Simulation summary

Calculations on the (Fᵢ–Nb_Hf) defect complex in monoclinic HfO₂ (charge -1, spin 1/2, about C1 symmetry, nucleus: Hf with 7 O at 2.05 to 2.26 Å, 3.42 Å from the atom with the most spin) with PBEsol on HSE06 geometries yield a local spin population from Voronoi analysis of 0.012 electrons.
Calculations on the breaking of the Ga-O bond by HF(aq) in gallium silicate modeled as the cluster Ga(OH)₂(H₂O)-OSi(OH)₃ (3 additional explicit waters, etchant concentration 1 mol/L, via initial coordination of the entering group to the metal) with r2SCAN-D4/SMD//B3LYP-D4 (remark: this method missed its lab check; the change with temperature is unreliable; the metal has fewer neighbors than in many solids, so may react far more easily than its film; the metal may hold too few waters; ωB97M-V's barriers on metals are below measured ones; forms with a further bridge, which can be much lower, were left out) yield a log₁₀(k_TST/s⁻¹) per bond (80 °C, [etchant] = 1 M) of 8.3.
Calculations on O-deficient site (V_O) with added Cl close to the a-HfO₂/a-SiO₂ interface (5.5 angstroms inside the HfO₂ (amorphous) from interface 1) with TASK (remark: one site in one model; a metastable level in HSE06; the glass itself may hold the carrier; includes a wider rearrangement of the stack; the same calculation in HSE06 missed its lab check) yield a (+3/+2) charge transition level above the VBM of amorphous HfO₂ of 0.00 eV.
With r2SCAN ΔSCF, we obtain for a Zn atom (with a share of the trapped electrons; neighbours O at 2.02, 2.06 and 2.14 Å; nearest metal In at 2.59 Å; 3.03 Å from the defect) at an O vacancy holding one H (charge -1; as H on metal; the missing O was bonded to 1 In, 1 Ga and 1 Zn; nearest metals Ga at 1.8 Å, Zn at 2.1 Å, In at 2.6 Å, Zn at 3.0 Å and Ga at 3.2 Å) in amorphous multicomponent oxide with In, Ga and Zn cations in a mole ratio of 1:2:1 (remark: not checked against measurements; a learned potential made the glass; it may ionize in a larger cell; metals trap two of the electrons, and in HSE06 such forms are almost never as stable as charge +1; without the cell's charged background, about 0.2 eV higher per unit of positive charge) a Zn 2p binding energy relative to the average for zinc in the defect-free film of -0.32 eV.
Calculations on the (Hᵢ–Fᵢ) defect complex in wurtzite GaN (P6₃mc) (N↑ − N↓ equivalent to 1 μB at q = +1 and 0 μB at q = 0, higher-lying local minimum at q = 0) with DFT (r2SCAN) (remark: the same atoms are lower as another defect; one charge would lose its carrier to a band; such values missed their lab check) yield an effective vibrational energy ħΩ of the charge +1 state along the +1/0 configuration coordinate of 36 meV, a Franck–Condon relaxation energy in charge state 0 after a vertical transition from charge state +1 of 2.04 eV, a Huang–Rhys factor on the q = 0 potential energy surface, starting from the q = +1 structure of 41, an effective vibrational energy ħΩ of the charge 0 state along the +1/0 configuration coordinate of 49 meV and a free-to-bound emission linewidth at 0 K (electron capture in charge state +1) of 0.36 eV.
With rev-vdW-DF2, we obtain for Ni(CH₂CHCH₂)₂* → Ni(CH₂CHCH₂)(CH₂CHCH)* + H* on Cl-precovered Ni/Si-terminated NiSi(111) (5.2 Cl/nm²) (cell cross-section 1.16 nm^2) (remark: this method missed its lab check on clean surfaces' barriers; the layer rearranges into a higher form than its reference, and a lower one may exist; the barrier may be too high, as the path starts above the reactants' lowest state; the search may have missed a lower arrangement of the layer) an activation energy (Ea) relative to the adsorbed reactant state of 1.22 eV.
Calculations on the protonolysis reaction SiHF₂CH₃(g) + HF(g) → SiHF₃(g) + CH₄(g) with transition-state theory with Eckart tunneling on ωB97M-V//ωB97X-D3(BJ) (remark: this method missed its lab check on rates) yield a log10 of the high-pressure-limit rate constant (cm³ molecule⁻¹ s⁻¹) at 100 °C of -31.7, a log10 of the high-pressure-limit rate constant (cm³ molecule⁻¹ s⁻¹) at 200 °C of -27.9, a log10 of the high-pressure-limit rate constant (cm³ molecule⁻¹ s⁻¹) at 300 °C of -25.3 and a log10 of the high-pressure-limit rate constant (cm³ molecule⁻¹ s⁻¹) at 400 °C of -23.5.
Calculations on an interstitial H atom near the interface of Al₀.₂₅Ga₀.₇₅As strained in-plane to GaAs(001) (2.8 Å into the Al0.25Ga0.75As from interface 1, bonded to 1 As + 1 Ga at charge +1, bonded to 1 Al at charge -1) with hybrid DFT (HSE06) (remark: one site in one model; this method missed its lab check) yield an a_iso (75As, atom with the most spin, q = 0) of 293.1 MHz.